Simulation summary

compound  symmetry  theory  result
Ti4Co2Ge3  Amm2  DFT (r2SCAN)  largest atomic moment 1.48 μB; magnetisation 0.00 T; size of the spin polarisation at Fermi level 0.00 %; lead of parallel spins over the best other order -16 meV per magnetic atom
YCl2  P63/mmc  r2SCAN+D4  largest atomic moment 0.33 μB; magnetisation 0.00 T; lead of parallel spins over the best other order -1 meV per magnetic atom